Compound, Symmetry, System, Theory, Remark, Result
Hf₂S, "P6₃/mmc, hexagonal", at the r2SCAN equilibrium geometry, r²SCAN+SOC, -, ⟨vF⟩ 4.22 ×10⁵ m/s
amorphous In-Ga-Zn oxide (In:Ga:Zn = 10:1:1), -, "O atom (bonded to 4 In; to 3 In without the defect; 3.73 Å from the defect) at an O vacancy holding one H (charge +1; as H on metal; the missing O was bonded to 3 In; nearest metals In at 1.9 Å, In at 2.2 Å, In at 2.8 Å, In at 3.3 Å and In at 3.6 Å)", DFT-r2SCAN, "not checked against measurements; a learned potential made the glass; without the cell's charged background, about 0.2 eV higher per unit of positive charge; with the core hole its sign may differ", "O 1s binding energy shift in the initial-state approximation, relative to the O mean in the pristine film 0.10 eV; initial-state O 1s core-level shift (CLS) from the same atom's binding energy in the pristine structure 0.11 eV"
amorphous HfO₂ with 6.7×10¹⁴ OH/cm², -, "reaction C5H13O2Si* + H2 → C5H14O2Si + H* at a full inhibitor layer of trimethoxy(propyl)silane (bound by Si(nPr)(OMe)3 + H* → SiC5H13O2* + CH4O; 2.5 per nm²), 1.19 nm² slab cell, gas phase at 10 Pa", transition-state theory on optB88-vdW//r²SCAN+rVV10, r2SCAN+rVV10 missed its lab check on layers' densities and losses; a higher saddle may lie on the way; one patch of a glass that a learned potential made; the reference surface relaxed to a lower form, "Arrhenius activation energy of the reaction from the adsorbed state at 250 °C 2.08 eV; decadic logarithm of the rate coefficient in s⁻¹ for reaction out of the adsorbed state at 250 °C -11.8; common logarithm of the rate coefficient for the reverse process (per second) at 250 °C 9.5; base-10 logarithm of the reactive sticking coefficient, 250 °C -23.6"
low-density a-InGaZnO₄ (ρ = 4.75 g/cm³), -, "H atom (neighbours Ga at 1.59 Å (which has 3 O); nearest O at 2.72 and 2.75 Å) at an O vacancy holding one H (charge -1; as H on metal; the missing O was bonded to 2 In, 1 Ga and 1 Zn; nearest metals Ga at 1.7 Å, Zn at 2.6 Å, In at 2.6 Å, In at 3.0 Å and Zn at 3.4 Å)", HSE06 on r²SCAN geometries, "such values missed their lab check, which had only other elements; a learned potential made the glass; it may ionize in a larger cell; metals trap two of the electrons, and in HSE06 such forms are almost never as stable as charge +1; includes a lasting rearrangement of the glass", ²H quadrupolar coupling constant (C_Q) 0.071 MHz; ηQ 0.06